Crystal  Space group  expt.  Theory  Result
Nd<sub>3</sub>Cu<sub>2</sub>Hf(PO<sub>4</sub>)(SO<sub>4</sub>)<sub>3</sub>(TeO<sub>3</sub>)<sub>4</sub>  P1  -  HSE06 hybrid DFT  mass per unit volume 5.14 g/cc; formation energy ΔE<sub>cp</sub> relative to the most competing phases 29 meV/atom
Cs<sub>2</sub>TiS<sub>3</sub>  Cmcm  -  r2SCAN+rVV10  mass per unit volume 3.70 g/cc; formation energy ΔE<sub>cp</sub> relative to the most competing phases -78 meV/atom; cohesive energy 4.28 eV atom⁻¹
Cu<sub>2</sub>HgIn<sub>2</sub>S<sub>5</sub>  Cm  -  r2SCAN meta-GGA  mass per unit volume 5.39 g/cc; formation energy ΔE<sub>cp</sub> relative to the most competing phases 13 meV/atom; cohesive energy 3.33 eV atom⁻¹
FrSiON  Cmce  -  r2SCAN+D4  mass per unit volume 5.61 g/cc; formation energy ΔE<sub>cp</sub> relative to the most competing phases 125 meV/atom
InZr<sub>2</sub>N<sub>2</sub>  P4/nmm  -  r2SCAN meta-GGA  mass per unit volume 7.03 g/cc; formation energy ΔE<sub>cp</sub> relative to the most competing phases 78 meV/atom; cohesive energy 6.16 eV atom⁻¹; N(E<sub>F</sub>) 0.34 per eV per atom
CuMg<sub>31</sub>Ti<sub>7</sub>NbN<sub>32</sub>  P1  -  r2SCANh  mass per unit volume 3.29 g/cc
CaAl<sub>2</sub>As<sub>2</sub>  R-3m  -  r2SCAN+rVV10  mass per unit volume 3.51 g/cc; formation energy ΔE<sub>cp</sub> relative to the most competing phases 34 meV/atom; cohesive energy 3.98 eV atom⁻¹
Rb<sub>6</sub>Fe<sub>6</sub>SnSi<sub>17</sub>O<sub>48</sub>  P1  -  r2SCAN+U  mass per unit volume 3.08 g/cc
NaLiCa<sub>2</sub>Lu<sub>2</sub>Si<sub>2</sub>O<sub>8</sub>F<sub>4</sub>  I4<sub>1</sub>/acd  -  r2SCAN meta-GGA  mass per unit volume 4.83 g/cc; cohesive energy 6.02 eV atom⁻¹
CoCdGe  P4/nmm  -  r2SCAN meta-GGA  mass per unit volume 8.39 g/cc; formation energy ΔE<sub>cp</sub> relative to the most competing phases 134 meV/atom; cohesive energy 3.16 eV atom⁻¹; N(E<sub>F</sub>) 0.45 per eV per atom
CoGeTeO6  P-421m  -  r2SCAN+U  mass per unit volume 6.24 g/cc
CoMn4N4  I4/m  -  r2SCAN meta-GGA  mass per unit volume 6.54 g/cc; cohesive energy 4.53 eV atom⁻¹; N(E<sub>F</sub>) 0.298 per eV per atom
HfCu<sub>2</sub>As<sub>2</sub>  P-3m1  -  r2SCAN meta-GGA  mass per unit volume 8.93 g/cc; formation energy ΔE<sub>cp</sub> relative to the most competing phases 10 meV/atom; cohesive energy 4.47 eV atom⁻¹; N(E<sub>F</sub>) 0.12 per eV per atom
Ni<sub>6</sub>Ga<sub>2</sub>O<sub>7</sub>  Fm-3m  -  r2SCAN meta-GGA  mass per unit volume 6.86 g/cc; formation energy ΔE<sub>cp</sub> relative to the most competing phases 386 meV/atom; cohesive energy 4.49 eV atom⁻¹; N(E<sub>F</sub>) 0.28 per eV per atom
InGa<sub>2</sub>S<sub>3</sub>  C2/c  -  r2SCAN+rVV10  mass per unit volume 4.19 g/cc; formation energy ΔE<sub>cp</sub> relative to the most competing phases 14 meV/atom; cohesive energy 3.73 eV atom⁻¹
LaY<sub>10</sub>Ta<sub>4</sub>TcO<sub>28</sub>  P2  -  r2SCAN meta-GGA  mass per unit volume 6.50 g/cc; cohesive energy 7.24 eV atom⁻¹
Hg2Zn2TeSe3  C2  -  r2SCAN+rVV10  mass per unit volume 6.94 g/cc; formation energy ΔE<sub>cp</sub> relative to the most competing phases 47 meV/atom; cohesive energy 2.40 eV atom⁻¹
FeB-type titanium monoboride  -  density 4.565 g/cm³ (X-ray density), cohesive energy 279 kcal/mol (298 K)  r2SCAN meta-GGA  mass per unit volume 4.60 g/cc; cohesive energy 6.33 eV atom⁻¹; N(E<sub>F</sub>) 0.454 per eV per atom
SrLaCuSe<sub>3</sub>  Pnma  -  r2SCAN meta-GGA  mass per unit volume 5.77 g/cc; formation energy ΔE<sub>cp</sub> relative to the most competing phases -14 meV/atom; cohesive energy 4.70 eV atom⁻¹
CdAlSbSe  R3m  -  r2SCAN+rVV10  mass per unit volume 4.93 g/cc; formation energy ΔE<sub>cp</sub> relative to the most competing phases -15 meV/atom; cohesive energy 3.16 eV atom⁻¹
Th<sub>7</sub>N<sub>8</sub>  Fm-3m  -  r2SCAN meta-GGA  mass per unit volume 10.53 g/cc; cohesive energy 6.92 eV atom⁻¹; N(E<sub>F</sub>) 0.325 per eV per atom
CaGe<sub>2</sub>O<sub>5</sub>  Pbcn  CaGe2O5 (phase not stated): density 4.86 g/cm³  r2SCAN meta-GGA  mass per unit volume 5.01 g/cc; formation energy ΔE<sub>cp</sub> relative to the most competing phases 90 meV/atom; cohesive energy 5.20 eV atom⁻¹
PtAl2Se4  P-3m1  -  rev-vdW-DF2  mass per unit volume 5.60 g/cc; formation energy ΔE<sub>cp</sub> relative to the most competing phases 194 meV/atom; N(E<sub>F</sub>) 0.39 per eV per atom
CrCoB<sub>8</sub>  P2/m  -  r2SCAN meta-GGA  mass per unit volume 4.51 g/cc; formation energy ΔE<sub>cp</sub> relative to the most competing phases 33 meV/atom; cohesive energy 5.93 eV atom⁻¹; N(E<sub>F</sub>) 0.14 per eV per atom